Computed values

gaseous Ni(EtCp)F, name: (ethylcyclopentadienyl)fluoronickel; ωB97M-V without VV10//ωB97X-D3(BJ); dipole moment: 3.61 D
gaseous Pt(triaz)2, triaz: 1,3-diisopropyltriazenido; PBE0-D3(BJ); dipole moment: 0.06 D; orbital energy of the HOMO: -5.40 eV; calculated HOMO-LUMO energy gap: 4.32 eV; vibrational zero-point energy: 1078.9 kJ mol⁻¹; standard entropy S° at 298 K: 671 J/(mol K); calculated harmonic wavenumber of the strongest IR absorption band: 1420 cm⁻¹
gaseous Er(phen)(acac)3, from the crystal with space group P21/c, 4 formula units per primitive cell; rev-vdW-DF2; dipole moment: 6.18 D; average length of the Er–O bonds: 2.288 Å; average length of the Er–N bonds: 2.557 Å
gaseous N2O; PBE0-D3(BJ); electric dipole moment: 0.03 D; E(HOMO): -9.84 eV; calculated HOMO–LUMO energy gap: 9.53 eV; E_ZPE: 30.2 kJ mol⁻¹; standard entropy S° at 298 K: 219 J/(mol K)
gaseous CH2NCCH; PBE0-D3(BJ); electric dipole moment: 1.81 D; E(HOMO): -7.21 eV; calculated HOMO–LUMO energy gap: 5.43 eV; E_ZPE: 129.6 kJ mol⁻¹; standard entropy S° at 298 K: 273 J/(mol K)
gaseous [Cd(OMe)2]2; PBE0-D3(BJ); dipole moment: 0.01 D; orbital energy of the HOMO: -6.85 eV; calculated HOMO-LUMO energy gap: 5.15 eV; vibrational zero-point energy: 432.3 kJ mol⁻¹; standard entropy S° at 298 K: 594 J/(mol K); calculated harmonic wavenumber of the strongest IR absorption band: 1110 cm⁻¹
gaseous WCl4F; ωB97X-D3(BJ); dipole moment: 0.40 D
gaseous GaF3(py), py: pyridine; PBE0-D3(BJ); dipole moment: 9.03 D; orbital energy of the HOMO: -9.13 eV; calculated HOMO-LUMO energy gap: 6.56 eV; vibrational zero-point energy: 257.4 kJ mol⁻¹; standard entropy S° at 298 K: 423 J/(mol K); calculated harmonic wavenumber of the strongest IR absorption band: 687 cm⁻¹
gaseous Rh(C2H5)Cl2; ωB97X-D3(BJ) (remark: a ground state's spin is unsure); dipole moment: 6.08 D
pair of neutral Pd and I atoms in vacuum, lowest-lying state found, taken as positive with the positive pole at I; scalar-relativistic r2SCAN; dipole moment at R = 0.35 Å: -3.02 D; dipole moment at R = 0.4 Å: -0.60 D; dipole moment at R = 0.45 Å: -3.81 D; dipole moment at R = 0.5 Å: -3.84 D; dipole moment at R = 0.6 Å: 2.17 D; dipole moment at R = 0.7 Å: 1.11 D
gaseous Sb(SiH3)3, name: tris(silyl)antimony; ωB97M-V without VV10//ωB97X-D3(BJ); dipole moment: 0.16 D
gaseous CHF2CF2, name: 1,1,2,2-tetrafluoroethyl radical; ωB97M-V without VV10//ωB97X-D3(BJ); dipole moment: 1.59 D
pair of neutral Y and Bi atoms in vacuum, lowest-lying state found, taken as positive with the positive pole at Bi; scalar-relativistic r2SCAN; dipole moment at R = 0.35 Å: -4.93 D; dipole moment at R = 0.4 Å: -2.50 D; dipole moment at R = 0.45 Å: -1.49 D; dipole moment at R = 0.5 Å: -3.35 D; dipole moment at R = 0.6 Å: -4.95 D; dipole moment at R = 0.7 Å: -4.60 D
gaseous Ga(iPr-amd)3, iPr-amd: N,N'-diisopropylacetamidinato; PBE0-D3(BJ); dipole moment: 0.15 D; orbital energy of the HOMO: -5.29 eV; calculated HOMO-LUMO energy gap: 5.05 eV; vibrational zero-point energy: 1931.1 kJ mol⁻¹; standard entropy S° at 298 K: 959 J/(mol K); calculated harmonic wavenumber of the strongest IR absorption band: 1608 cm⁻¹
gaseous Ru(CO)4(N2); PBE0-D3(BJ); dipole moment: 1.09 D; orbital energy of the HOMO: -6.94 eV; calculated HOMO-LUMO energy gap: 5.18 eV; vibrational zero-point energy: 107.9 kJ mol⁻¹; standard entropy S° at 298 K: 451 J/(mol K); calculated harmonic wavenumber of the strongest IR absorption band: 2093 cm⁻¹
an isolated pair of neutral Zn and W atoms, lowest electronic state found, positive if the W end is positive; scalar-relativistic r2SCAN; dipole moment at R = 0.8 Å: 3.43 D; dipole moment at R = 0.9 Å: 3.46 D; dipole moment at R = 1 Å: 4.24 D; dipole moment at R = 1.1 Å: 4.29 D; dipole moment at R = 1.2 Å: 3.85 D; dipole moment at R = 1.3 Å: 2.62 D
gaseous AsCl, name: arsenic monochloride; ωB97M-V without VV10//ωB97X-D3(BJ); dipole moment: 1.39 D
pair of neutral Cr and Zn atoms in vacuum, lowest-lying state found, taken as positive with the positive pole at Zn; scalar-relativistic r2SCAN; dipole moment at R = 1.2 Å: -4.26 D; dipole moment at R = 1.3 Å: -2.54 D; dipole moment at R = 1.4 Å: -0.03 D; dipole moment at R = 1.5 Å: -0.13 D; dipole moment at R = 1.6 Å: -0.23 D; dipole moment at R = 1.8 Å: -0.40 D
pair of neutral Ca and Re atoms in vacuum, lowest-lying state found, taken as positive with the positive pole at Re; scalar-relativistic r2SCAN; dipole moment at R = 2.2 Å: -5.49 D; dipole moment at R = 2.4 Å: -5.66 D
gaseous CH2=CF, name: 1-fluorovinyl radical; ωB97M-V without VV10//ωB97X-D3(BJ); dipole moment: 1.05 D
gaseous SeCl(NiPr2); PBE0-D3(BJ); dipole moment: 3.59 D; orbital energy of the HOMO: -6.45 eV; calculated HOMO-LUMO energy gap: 4.79 eV; vibrational zero-point energy: 516.9 kJ mol⁻¹; standard entropy S° at 298 K: 458 J/(mol K); calculated harmonic wavenumber of the strongest IR absorption band: 3132 cm⁻¹
an isolated pair of neutral F and As atoms, lowest electronic state found, positive if the As end is positive; scalar-relativistic r2SCAN; dipole moment at R = 0.15 Å: -6.12 D; dipole moment at R = 0.2 Å: -5.54 D; dipole moment at R = 0.25 Å: -3.08 D; dipole moment at R = 0.3 Å: -2.39 D; dipole moment at R = 0.35 Å: -1.31 D; dipole moment at R = 0.4 Å: -0.06 D
pair of neutral Ca and Sc atoms in vacuum, lowest-lying state found, taken as positive with the positive pole at Sc; scalar-relativistic r2SCAN; dipole moment at R = 1.8 Å: -1.10 D; dipole moment at R = 2 Å: -2.88 D; dipole moment at R = 2.2 Å: -2.33 D; dipole moment at R = 2.4 Å: -1.48 D; dipole moment at R = 2.6 Å: 0.05 D; dipole moment at R = 2.8 Å: -0.25 D
gaseous SnCl4(NCMe), name: (acetonitrile)tetrachlorotin; ωB97M-V without VV10//ωB97X-D3(BJ); dipole moment: 8.22 D
gaseous Mo(C2H5)Cl3; ωB97X-D3(BJ); dipole moment: 2.13 D
gaseous Ni(NH3), name: amminenickel; ωB97M-V without VV10//ωB97X-D3(BJ) (remark: a ground state's spin is unsure; spin-contaminated); dipole moment: 4.43 D
gaseous CuCl(vtms), name: chloro(vinyltrimethylsilane)copper; ωB97M-V without VV10//ωB97X-D3(BJ); dipole moment: 6.24 D
gaseous NbCl5; PBE0-D3(BJ); dipole moment: 0.00 D; orbital energy of the HOMO: -9.15 eV; calculated HOMO-LUMO energy gap: 4.86 eV; vibrational zero-point energy: 17.7 kJ mol⁻¹; standard entropy S° at 298 K: 394 J/(mol K); calculated harmonic wavenumber of the strongest IR absorption band: 438 cm⁻¹
gaseous HfEt(NMe2)3, name: tris(dimethylamido)(ethyl)hafnium; ωB97M-V without VV10//ωB97X-D3(BJ); dipole moment: 1.36 D
gaseous PdCpF, name: (cyclopentadienyl)fluoropalladium; ωB97M-V without VV10//ωB97X-D3(BJ) (remark: a ground state's spin is unsure); dipole moment: 5.36 D
gaseous CrO2F2, from the crystal with space group P21/c, 4 formula units per primitive cell; rev-vdW-DF2 (remark: the crystal's bond lengths may be wrong, to judge by measurements); dipole moment: 0.20 D; lowest harmonic vibrational wavenumber: 217 cm⁻¹
gaseous [Y(NHtBu)3]2; PBE0-D3(BJ); dipole moment: 0.77 D; orbital energy of the HOMO: -5.65 eV; calculated HOMO-LUMO energy gap: 5.10 eV; vibrational zero-point energy: 2160.0 kJ mol⁻¹; standard entropy S° at 298 K: 1100 J/(mol K); calculated harmonic wavenumber of the strongest IR absorption band: 3118 cm⁻¹